With r²SCAN, we obtain for an O atom (bonded to 1 In and 2 Ga; 3.10 Å from the defect) at an O vacancy (charge +2; the missing O was bonded to 2 In, 1 Ga and 1 Zn; nearest metals In at 2.3 Å, In at 2.3 Å, Zn at 2.5 Å, Ga at 2.9 Å and Ga at 3.2 Å) in amorphous InGaZnO4 (remark: not checked against measurements; a learned potential made the glass; without the cell's charged background, about 0.2 eV higher per unit of positive charge; with the core hole its sign may differ) an initial-state O 1s binding-energy shift (relative to its element's mean in the defect-free film) of 0.25 eV and an initial-state O 1s binding-energy shift (relative to the same atom without the defect) of 0.13 eV.